First-principles data

crystal  system  functional  remark  result
hydroxylated bixbyite In2O3(111), with 3.4 bridging OH per nm², after replacing 2.3 OH per nm² by Br  1.78 nm² cell  r2SCAN+rVV10  -  energy of the highest occupied electronic state in the slab's upper half, with the vacuum level at zero -7.06 eV; LUMO energy of the top half of the slab with respect to the vacuum level -5.16 eV
Cu(100) whose terrace holds 1.0 I atoms per nm²  etch step *CuI + *I → CuI2(g) (the Cu is an adatom, and takes I from the terrace), 1.01 nm² slab cell  r2SCAN+rVV10  not checked against measurements; a higher saddle may lie on the way; the open-shell product is less sure  max_(i<j) (E$_{j}$ − E$_{i}$) along the reaction path, including desorption 4.50 eV
slab model of the tetragonal ZrO$_{2}$ (110) surface (P42/nmc, free-standing, 2 cation layers)  symmetry-restricted bare slab, Miller indices for a 3.6 × 3.6 × 5.2 Å cell  r2SCAN+rVV10  the same calculation in HSE06 missed its lab check; keeps its phase only while its symmetry is held; the k-mesh can miss a band edge  bulk-referenced ionization potential (average of the two surfaces) 7.48 eV
the reactant complex of the gas-phase protolysis SiHCl3 + (CH3)2NNH2 → SiHCl2NHN(CH3)2 + HCl  singlet  ωB97X-D3(BJ)  -  separation of the hydrogen and chlorine atoms between which the reaction forms a bond 2.51 Å; H-Cl Mayer bond order (bond formed by the reaction) 0.04